DFT results

compound; symmetry; case; method; remark; result
Co2 Rh3 Ru3; Pmm2, orthorhombic; at 5 GPa; BEEF-vdW; -; "D(E) averaged from about 0.2 eV below to about 0.2 eV above EF 1.296 states/eV per atom; spin polarization around the Fermi energy 5.88 %; largest local spin magnetic moment μ_spin 1.483 μB"
CuNCO; P21/m; -1.5% biaxial strain in the (001) plane; r2SCAN+D3(BJ); -; electron band mass 1.06 m₀
ZrCo2Zn; Fm-3m; -; DFT-LDA; -; "D(E) averaged from about 0.2 eV below to about 0.2 eV above EF 0.338 states/eV per atom; Fermi velocity averaged over the Fermi surface 3.571 10⁵ m/s"
C1 In2 Mo2; P6₃/mmc, hexagonal; -; PET-OMat-S (machine-learned potential); -; mean atomic volume 17 Å3/atom
La2 P2 Pt1; P6₃/mmc, hexagonal; -; r2SCAN meta-GGA; -; "D_calc 7.469 g/cm^3; mean distance to the closest neighbouring atom 2.790 angstrom; cell parameter a 4.234 angstrom; c-axis lattice parameter 15.31 angstrom; mean radius of the first coordination shell around the phosphorus site 2.828 angstrom"
Al4 N5 Sc1; Immm, orthorhombic; -; MACE-MPA-0 (machine-learned potential); without LO-TO splitting; top zone-centre optical mode 729 cm-1
Cd2 Sb1 Zr1; I4̄m2, tetragonal; on the lattice of ZrZn2Sb; GGA-PBEsol; -; bulk modulus K 188 GPa
Al4 Pt2 Ti1 W1; Pmm2, orthorhombic; -; GGA-PBEsol; -; D(E) averaged from about 0.2 eV below to about 0.2 eV above EF 0.520 states/eV per atom
Co3 Nb1 Ru1 Ta1; R3m, rhombohedral; -; GGA-PBEsol; -; "D(E) averaged from about 0.2 eV below to about 0.2 eV above EF 1.473 states/eV per atom; spin polarization around the Fermi energy -1.67 %; largest local spin magnetic moment μ_spin 0.155 μB"
Pu1 Tl3; Pm3̄m, cubic; +1.5% biaxial strain in the (111) plane; GGA-PBEsol; -; mean atomic volume 26 Å3/atom
Au1 Cu1 I6 K2; I4/mmm, tetragonal; -; TASK; -; electron band mass 0.40 m₀
PuRh2Si2; I4/mmm; +3% biaxial strain in the (100) plane; PBEsol+SOC; not the ground state; calculated energy gap 0.0 eV
Ca2 O7 Ta2; C2/m, monoclinic; -; SCAN; doubtful: it includes the strain energy of another functional's geometry; E_form -3.3 eV atom⁻¹
Al3 B1 Ga1 N5; R3m, rhombohedral; on the lattice of InAl3BN5; HSE06 hybrid DFT; -; "mean distance to the closest neighbouring atom 1.834 angstrom; average nearest-neighbor distance at the 4-coordinate Ga site 1.954 angstrom"
Br2 Ca1 Cl1 K1; Cmcm, orthorhombic; -; r2SCAN meta-GGA; -; "hole effective mass (harmonic mean over directions) 1.408 m₀; VRH shear modulus G 12.06 GPa; VRH Young's modulus 30.78 GPa; Poisson's ratio (Hill) 0.276; polycrystalline longitudinal elastic wave velocity vl 3.620 km s⁻¹"
Ca2 Co2 O5; P4/mmm, tetragonal; -; OFR2; "not the ground state; doubtful"; net magnetic moment μ 0.3 μB/atom
Bi1 I1 Mg2; P4/mmm, tetragonal; -; GGA-PBEsol; -; elastic constant C44 19.70 GPa
Cl3 Cs1 Li2; P4̄m2, tetragonal; on the lattice of CsLi2Br3; AM05; -; "elastic constant C33 16.46 GPa; elastic constant C44 5.62 GPa; Poisson's ratio (Hill) 0.222; polycrystalline longitudinal elastic wave velocity vl 2.728 km s⁻¹; aggregate shear-wave velocity VS 1.631 km s⁻¹; θD from elastic constants 171.2 K"
Al1 Nb1 W2; P4/mmm, tetragonal; P4/mmm order with 33% unlike pairs; GGA-PBEsol; -; mean atomic volume 16 Å3/atom
Hf5 In2 Rh8 Ti1; P2/m, monoclinic; +2.4% biaxial strain in the (100) plane, other dimensions held; r2SCAN meta-GGA; -; "D(E) averaged from about 0.4 eV below to about 0.4 eV above EF 0.636 states/eV per atom; ΔE vs. the undeformed cell 21.37 meV atom⁻¹; mean in-plane normal stress in the tension-positive convention 7.901 GPa"
Ba3Y4O9; R3; -; HSE06+BSE; -; real part of the complex refractive index at 589 nm with excitonic effects 2.087
MgBeCd2Te4; P3m1; -; GGA-PBEsol; -; θD from elastic constants 180.3 K
Ir2 Tl5; C2/c, monoclinic; -; GGA-PBEsol; -; θD from elastic constants 141.2 K
Co1 Ni6 Si7; P4/mmm, tetragonal; -; HSE06 hybrid DFT; -; D(E) averaged from about 0.4 eV below to about 0.4 eV above EF 0.224 states/eV per atom